Simulation summary

crystal & space group & case & functional & remark & d$_{min}$(Na–As), q = +1 [Å] & Na displacement from the ideal lattice site, charge state +1 [Å] \\
\hline
ordered AlSb$_{0.5}$As$_{0.5}$ & P-4m2, #115 & Na incorporated on the Al sublattice, an ordered alloy & r²SCAN+rVV10 & this charge state isn't settled & 2.66 & 1.04 \\